Computed values

monoclinic ZrO2 [P21/c], Cl on O's site next to a vacancy of O, charge +1, on the O site with 3 Zr at 2.05 to 2.16 Å, atom: O with 4 Zr at 2.06 to 2.31 Å, 4.4 Å from the defect by r²SCAN => ground-state Bader charge of O -1.34 e, defect-induced change in the Bader charge on oxygen 0.02 e
near-interface In vacancy at Al<sub>2</sub>O<sub>3</sub> on cation-terminated In<sub>0.5</sub>Ga<sub>0.5</sub>As(001), 3.3 Å into the In0.5Ga0.5As from interface 2, the lower cation-terminated (001) face of In0.5Ga0.5As against Al2O3, at a site bonded to 4 As, Fermi level at the VBM of In0.5Ga0.5As, against tetragonal In by HISS (remark: one site in one model; the defect moves or rebonds away from this site; a hybrid's energy for a metal is a doubtful reference; not checked against measurements) => ΔH<sub>f</sub> (q = +2) 2.72 eV, ΔH<sub>f</sub> (q = +1) 2.39 eV
cubic CaF<sub>2</sub>, substitutional As impurity at the F site by HSE06 (remark: a lower state may be missing; an unsure finite-size correction; the carriers may be the host's own; a charge may not be stable; the host's gap may be too narrow) => trap level E<sub>t</sub> − E<sub>v</sub> (6+/4+) 0.31 eV
reaction Mo(PhEt)2* → Mo(PhEt)* + PhEt* on Mo(110) precovered with 4.6 H per nm², 1.75 nm² cell, PhEt: ethylbenzene by r2SCAN+rVV10//rev-vdW-DF2 (remark: the same calculation in rev-vdW-DF2 missed its lab check on clean surfaces' barriers; the path may rise further; only an estimate, as no saddle converged) => forward activation barrier from the adsorbed reactant 1.23 eV
amorphous In-Zn oxide (In:Zn = 5:1), In atom (bonded to 5 O; to 4 O without the defect; 2.58 Å from the defect) at interstitial H (charge -1; as a hydroxyl; nearest metals Zn at 2.5 Å, In at 2.6 Å, In at 2.9 Å, In at 2.9 Å and In at 3.0 Å) by r²SCAN (remark: not checked against measurements; a learned potential made the glass; it may ionize in a larger cell; metals trap two of the electrons, and in HSE06 such forms are almost never as stable as charge +1; without the cell's charged background, about 0.2 eV higher per unit of positive charge; with the core hole its sign may differ) => In 1s XPS binding energy shift (initial-state approximation) referenced to the mean of all In sites in the defect-free film 0.14 eV, defect-induced initial-state shift in the In 1s binding energy of the same atom -0.51 eV
ZrSiO4 [I41/amd], vacancy of Si, charge 0, spin 1, about C1 symmetry, nucleus: Zr with 8 O at 2.03 to 2.46 Å, 3.39 Å from the atom with the most spin by HSE06 (remark: a lower, rearranged state exists; the state is in doubt; the isotropic part lacks core polarization) => b(⁹¹Zr) (axial hf coupling, A∥ = a + 2b) -1.43 MHz
cubic diamond (C), C–Ge complex (C<sub>i</sub>–Ge<sub>C</sub>), charge -1, Cs symmetry, local vibrational mode: the 3rd highest of 5 found about its light atoms, mostly of atoms other than the defect's C by HSE06 at r2SCAN's lattice (remark: the defect has a further local mode, which wasn't calculated) => harmonic wavenumber ν̃ 1476 cm^-1
the reaction Cu(CH3C(CH2)CH3)* → Cu* + CH3C(CH2)CH3* on Al/Cu-terminated η2-CuAl(001) (axes b < c < a) by r2SCAN+rVV10//rev-vdW-DF2 (remark: this method puts whole depositions too far uphill) => reaction energy with each species adsorbed separately 0.20 eV
a-GaZnO (Ga:Zn = 1:1), O atom (neighbours Ga at 1.83 Å (which has 4 O), Zn at 1.87 Å (4 O), Zn at 1.91 Å (4 O)), no defects, quench #3, broadening = 1 eV, energy calibrated to expt. ZnO peak by LAK with a full core hole on r2SCAN geometries (remark: not checked against measurements; a learned potential made the glass) => O K-edge XAS peak cross-section (1st of 3 peaks) 1.14 Mb, cross section at the 2nd of 3 maxima in the O K-edge NEXAFS 0.59 Mb, O K-edge XANES peak cross-section (peak 3 of 3) 0.40 Mb
low-density a-InGaZnO<sub>4</sub> (ρ = 5.53 g/cm³), O atom (of a hydroxyl; neighbours Zn at 2.05 Å (which has 4 O), In at 2.12 Å (5 O); H at 0.967 Å; 0.97 Å from the defect) at interstitial H (charge +1; as a hydroxyl; nearest metals In at 2.5 Å, Zn at 2.6 Å, Zn at 2.8 Å, Ga at 2.9 Å and Zn at 3.2 Å) by r2SCAN with a full core hole (remark: such values missed their lab check; a learned potential made the glass) => change in oxygen K-edge X-ray absorption onset energy from that of the same atom without the defect 2.15 eV, centre-of-gravity shift of the O K-edge absorption spectrum with respect to the same atom in the defect-free cell 0.74 eV
W substitution for Si at the Σ11 (113)[1-10] symmetric tilt GB in fluorite NiSi<sub>2</sub>, one segregated atom for every 0.72 nm² of boundary by r²SCAN (remark: not checked against measurements; the cut leaves faces that lie above the crystal's plain ones) => ΔW<sub>sep</sub> per solute atom (Rice-Wang), as-cleaved solute site, negative for embrittlement 2.41 eV, ΔW<sub>sep</sub> per unit area, no solute redistribution after cleavage 0.54 J m-2, free-surface segregation energy from its most stable form, off the lattice sites beside an empty Si site, in bulk NiSi2 (negative if bound) (solute left where the cleavage finds it) 1.65 eV
amorphous SiO2 with 4.1 F per nm², C atom (bonded to 3 H and C) of intact adsorbed BuNH2, coverage 0.69 per nm² by HSE06 ΔSCF on r2SCAN+rVV10 geometries (remark: its lab check passed, but had no case like this; one small patch, and a learned potential made the glass; the surface is metastable, as it has a lower form) => C 1s binding energy (referenced to the vacuum level of the adsorbate-free surface, calibrated to one measured line) 290.79 eV
HfSiO<sub>4</sub> [#141], substitutional W impurity at the Si site by G₀W₀@r2SCAN + r2SCAN relaxation energies (remark: spin-orbit coupling matters here, and is left out; less sure for a partly filled d or f shell; the host's gap may be too narrow; not converged with the cell's size; not checked against measurements) => trap level E<sub>t</sub> − E<sub>v</sub> (2+/1+) 3.73 eV
antipolar Pbca phase of Hf<sub>0.5</sub>Zr<sub>0.5</sub>O<sub>2</sub> with 3.12% cation-site La and 1.56% anion-site H substitution, unstressed, disorder represented by a single Zr<sub>16</sub>Hf<sub>15</sub>LaO<sub>63</sub>H quasirandom cell by r²SCAN (remark: not checked against measurements) => energy above the polar orthorhombic phase (Pca2_1) -8.9 meV per formula unit
Ta<sub>2</sub>N (tantalum nitride) [#162], substitutional Ga impurity at the Ta site by optB86b-vdW on r2SCAN geometries (remark: not checked against measurements) => solution energy of Ga relative to bulk Ga and bulk Ta 2.46 eV
the reaction AlH3(N(CH3)3)* → AlH2(N(CH3)3)* + H* on Rh(111) precovered with 1.9 acac per nm², 1.57 nm² cell, acac: acetylacetonate by rev-vdW-DF2 (remark: this method missed its lab check on clean surfaces' barriers; the top lies below the separated reactants or products) => energy of the activated complex relative to the reactant in the gas phase -3.70 eV
lithium in place of an niobium atom in amorphous NbN, site-averaged by RPBE on r2SCAN geometries (remark: not checked against measurements; a learned potential made the glass; some hops end in hardly any well; only 2 sites gave a value; sites were chosen for an easy hop of the host's atom) => energy barrier for hopping into an adjacent Nb vacancy 0.39 eV, vacancy-mechanism activation energy referenced to Nb self-diffusion, ΔE<sub>m</sub> − E<sub>b</sub> with E<sub>b</sub> positive for attraction -1.81 eV
a-InGaO (In:Ga = 1:2), In atom (with a share of the trapped electrons; neighbours O at 2.13, 2.14, 2.22 and 2.25 Å; H at 2.33 Å; nearest metal Ga at 2.62 Å; 1.63 Å from the defect) at an O vacancy holding one H (charge -1; as H on metal; the missing O was bonded to 2 In and 1 Ga; nearest metals In at 1.6 Å, Ga at 1.8 Å, In at 2.5 Å, Ga at 3.1 Å and Ga at 3.3 Å) by HSE06 ΔSCF on r2SCAN geometries (remark: not checked against measurements; a learned potential made the glass; metals trap two of the electrons, and in HSE06 such forms are almost never as stable as charge +1; without the cell's charged background, about 0.2 eV higher per unit of positive charge) => In 3d BE shift vs. mean In BE of the defect-free film -0.55 eV
bare Ru(0001), band of the bend of CH bonded to two C and Co (mixed with the C-C stretch of CH bonded to two C and Co; the 4th highest in wavenumber of 6 such; 2 modes per cell) at the reacting site after the step CoCp(CO)2 → Co(C5H5)(CO)* + CO*, 1.0 nm² cell by r2SCAN+rVV10 (remark: such values missed their lab check in r2SCAN+rVV10; the product may have lower forms) => harmonic wavenumber of the lowest mode in the band 1013 cm^-1, harmonic wavenumber of the highest mode in the band 1019 cm^-1
fluorinated monoclinic HfO<sub>2</sub>(-111) at a coverage of 18.3 F nm⁻², one impact of a neutral 25 eV Ar atom, impinging along the normal, lateral distances 1.88 Å to F raised 1.8 Å above the top and 1.18 Å to F raised 1.2 Å above the top, 0 K slab, depths referenced to the host's top atom (positive below, negative above) by r2SCAN molecular dynamics (remark: the total energy wasn't well conserved; one trajectory, not a mean) => potential energy gained by the system at time 279.4 fs 11.00 eV, potential energy gained by the system at time 530.9 fs 5.84 eV
N at the Σ3 (112) symmetric tilt boundary with a [1-10] tilt axis in fcc iridium, interstitial segregant, 1.38 atoms/nm² of boundary by r2SCAN + Landauer transport (remark: this method missed its lab check on pure metals' clean boundaries; may not be converged) => ΔRA relative to the clean boundary -0.064 fΩ m², area-specific resistance 0.511 fΩ m², electron reflection coefficient R (mean) 50.5 %, area-normalised Landauer conductance, G/A 0.9872 ×10¹⁵ S/m²
cleavage of the Si-H bond of Si(GeH<sub>3</sub>)<sub>3</sub>-H (a cluster model of SiGe) by F⁻ with NH<sub>4</sub>⁺ in aqueous solution, microsolvated by 3 additional H2O, c(preassociated etchant) = 1 mol/L, associative path by LC-ωPBE-D3(BJ)/SMD//B3LYP-D4 (remark: this method missed its lab check) => G(reactant complex) − G(separated reactants) at 25 °C 22.7 kJ mol⁻¹, Gibbs free energy change at 25 °C from the separated reactants to transition state 1 (Si-F bond-forming step) 78.2 kJ mol⁻¹, free energy ΔG of the reaction intermediate referenced to infinitely separated reactants (adduct, 25 °C) 67.3 kJ mol⁻¹, relative Gibbs energy of TS2 (Si-H cleavage and H transfer, 25 °C, separated reactants = 0) 110.1 kJ mol⁻¹, Gibbs free energy change from the separated reactants to the product complex at 25 °C 7.9 kJ mol⁻¹
C on O's site with added H near the interface of amorphous HfO2 on amorphous InGa3Zn2O8, 6.8 Å into the amorphous InGa3Zn2O8 from interface 2 by HSE06 (remark: one site in one model; one charge is only metastable; includes a wider rearrangement of the stack; an unsure charge correction; its depth differs with its charge; this method missed its lab check) => Fermi level above the amorphous InGa<sub>3</sub>Zn<sub>2</sub>O<sub>8</sub> VBM at which charge states +5 and +4 have equal formation energy 3.96 eV
near-interface Ge dangling bond with three Ge back-bonds at Al<sub>2</sub>O<sub>3</sub>/Ge(001), 0.6 Å into the Ge from interface 2, the lower (001) face of Ge against Al2O3, total charge -1, reaction: Ge-H + H in a bond of the channel → bare Ge + H2 by r2SCAN + transition-state theory with a kT/h prefactor (remark: one path at one site in one model; the bonds that change differ from those named; the products have a lower arrangement; not checked against measurements) => log10(k<sub>rev</sub>/s⁻¹) with zero-point energy correction at 125 °C 0.0, log10(k<sub>rev</sub>/s⁻¹) with zero-point energy correction at 400 °C 5.5